Calculated properties

Compound & Symmetry & System & Functional & Enthalpy of formation [eV per atom] \\
\hline
FeY$_4$As$_4$O & No. 166 & - & r²SCAN+rVV10 & -1.5 \\
Ti3Mn & Fm-3m & - & r²SCAN & -0.1 \\
TiGaSc$_2$O$_5$ & No. 8 & - & r²SCAN+U & -3.2 \\
NbAuS$_2$ & No. 194 & nonmagnetic calculation & r²SCAN+rVV10 & -1.0 \\
Ni$_3$Mn$_2$Si$_3$ & No. 11 & - & r²SCAN & -0.5 \\
ReCr$_2$C & No. 166 & - & r²SCAN & 0.1 \\
Cu$_5$K$_3$Te$_4$ & No. 164 & - & optB86b-vdW & -0.4 \\
AlFe$_3$Nb$_2$ & No. 194 & - & r²SCAN & -0.2 \\
ZnNi$_2$As$_2$ & No. 156 & - & r²SCAN+rVV10 & -0.1 \\
Al$_2$AgFe & No. 129 & - & r²SCAN & -0.2 \\
HgTiNa & No. 63 & - & r²SCAN & 0.0 \\
RhGa$_2$CuS$_5$ & No. 1 & - & r²SCAN+rVV10 & -0.7 \\
V$_2$TiSe$_3$ & No. 194 & - & r²SCAN+rVV10 & -1.1 \\
InPt$_2$Y & No. 225 & - & r²SCAN & -1.0 \\
RhBiO$_3$ & No. 63 & - & SCAN & -1.1 \\
Rh$_2$FeCuO$_5$ & No. 187 & - & r²SCAN+U+rVV10 & -1.1 \\